Simulation summary

| Crystal | Space group | Method | Remark | Result |
|---|---|---|---|---|
| Sc2AuTl | P4/mmm | DFT-LDA | - | density of states within about 0.2 eV of the Fermi level 0.891 states/eV per atom; mean Fermi velocity 3.190 10⁵ m/s |
| ordered Ga0.25Al0.75As0.25Sb0.75 | P3m1 | SCAN+rVV10 | - | density of states within about 0.2 eV of the Fermi level 0.025 states/eV per atom |
| Fe5Mn3 | I4/mmm | r²SCAN | - | density of states within about 0.2 eV of the Fermi level 0.659 states/eV per atom; spin polarisation near the Fermi level -0.40 %; shear modulus (Hill average) 89.25 GPa; Young's modulus (Hill average) 224.2 GPa; elastic constant C11 297.3 GPa; elastic constant C12 48.69 GPa |
| CrFe3S4 | P-43m | r²SCAN | doubtful: the cells may be in different spin or electronic states, so their differences needn't come from the stated change | density of states within about 0.2 eV of the Fermi level 0.838 states/eV per atom; spin polarisation near the Fermi level -100 %; largest spin moment on one atom 3.285 μB |